Formula  System  Method  r(Mo–H) for the bond being broken [Å]  Mo-H Mayer bond order (breaking bond)  r(H–N) for the bond being broken [Å]  H-N Mayer bond order (breaking bond)  Length of the forming Mo–N bond [Å]  Mayer bond order of the incipient Mo···N bond
the transition state of the gas-phase protolysis MoH2Cp2 + (CH3)2NNH2 → MoH(CH3N(CH3)NH)Cp2 + H2  singlet path  ωB97X-D3(BJ)  2.42  0.71  1.08  0.73  2.22  0.44